DFT results

| Compound | Symmetry | Functional | Remark | E_mix (ref. CdZnIn4O8 and CdZnAl4O8, both R3m) [meV atom⁻¹] |
|---|---|---|---|---|
| CdZnAlIn3O8 | R3m, #160 | HSE06 | doubtful: the cell and its end members may not have kept one structure | 66.51 |